DFT results

monoclinic Ga3AlTe2Se2 [Cm] was studied in PBE+D4 (remark: doubtful: it includes the strain energy of another functional's geometry), where its energy of mixing from Al2TeSe and Ga2TeSe in the R3m structure equals -6.375 meV/atom.